Computed values

When Pt₇Au₂(101̄0) in P3̄1m, trigonal (8.4-Å-thick slab) is calculated with DFT-r2SCAN, the work function is 5.31 eV.

When CsK2Br3 in I4/mmm is calculated with PET-OMat-S (machine-learned potential), the volume is 42.7 Å³/atom.

We ran DFT-HSE06 on K₂PbHgCl₆ in R3, rhombohedral and found that its computed widest gap near the Fermi level is 2.809 eV and its computed gap between filled and empty levels is 2.809 eV.

We ran SevenNet-0 (machine-learned potential) on SrTiN₂(100) in P4/nmm, tetragonal (17.3-Å-thick slab) and found that its surface energy is 0.95 J/m2.

When a (100)-oriented film of Sc₂Al₃Ge₂ (~10 Å thick, indexed on the ordered crystal's axes, outermost Al replaced by In) is calculated with mBEEF, the density of states within about 0.2 eV of the Fermi level is 0.455 states/eV per atom.

When the point defect N_B in MnB₂ in P6/mmm, hexagonal (on 1 of 16 sublattice sites) is calculated with DFT-r2SCAN, the density of states within about 0.4 eV of the Fermi level is 0.215 states/eV per atom, the net spin moment of the cell is 0.001 μB and the largest spin moment on one atom is 3.147 μB.

We ran DFT-PBEsol on Ti₂Pt₃Zn(100) in C2/m, monoclinic (12.3-Å-thick slab) and found that its computed band gap is 0.00 eV.

We ran MACE-MPA-0 (machine-learned potential) on a neutral H interstitial in CdSb2O6 in P-31m (27-atom cell, from the pure elements) and found that its formation energy is -0.35 eV.